First-principles data

At the DFT (PBEsol) level, the (10-10) surface of FePd (P63/mmc) (4.6 Å film) shows a DOS near EF (about ±0.2 eV) of 0.656 states/eV per atom, a spin polarization near the Fermi level of -51.19 % and a largest atomic spin magnetic moment of 2.979 μB.
At the DFT-LDA level, a slab cut parallel to the (110) plane of titania (about 10 Å thick, with Se for the outermost O) (remark: doubtful) shows a DOS near EF (about ±0.2 eV) of 0.302 states/eV per atom and a spin polarization near the Fermi level of 18.94 %.
At the DFT (r2SCAN) level, a slab cut parallel to the (110) plane of Hg₂K (about 11 Å thick, with Zn for the outermost Hg) (remark: doubtful) shows a DOS near EF (about ±0.2 eV) of 0.454 states/eV per atom.
At the PBE+D3+U level, a two-dimensional (2D) nanosheet of CuO₄Sn₃ (Pmm2) (1 layer) shows a DOS near EF (about ±0.2 eV) of 0.105 states/eV per atom.